## trigonal silver copper scandium sulfide AgCuSc2S4 [P3m1]
HSEsol results
calculated band gap: 2.1 eV

## O3-lithium chromite, element: Cr
PBEsol+U+V (U and V by linear response) results
band gap by PBEsol+U+V: 4.62 eV

## Cs2O [Fd-3m]
r2SCAN+rVV10 results
formation energy: -1.2 eV per atom
experiment: Cs2O (hexagonal, R-3m): formation enthalpy = -346 kJ/mol (298 K)

## monoclinic La2CoO3F3 [C2/c]
DFT-r2SCAN results
calculated least direct gap: 0.76 eV